inward diffusion of O at the Si/Ti-terminated C54-TiSi2(131) surface, axes a < b < c, 1.4 O atoms/nm², from its most stable site up to 2.15 Å deep to that 2.15 to 4.3 Å deep
functional: RPBE on rescaled rev-vdW-DF2 geometries
remark: not checked against measurements; run without spin, though it may be magnetic; a lower route may have been missed; not the effective barrier, as the route passes a lower minimum that would trap the atom
ETS − EIS without zero-point energy: 1.05 eV

out-diffusion of F toward the Si-terminated hexagonal MoSi2(10-11) surface, 1.4 F atoms/nm², from its most stable site 2.15 to 4.3 Å deep to that up to 2.15 Å deep
functional: rev-vdW-DF2
remark: not checked against measurements; metastable, as a structure with a displaced host atom lies lower; the saddle leads to a state with a displaced host atom; not the effective barrier, as the route passes a lower minimum that would trap the atom
ETS − EIS without zero-point energy: 0.53 eV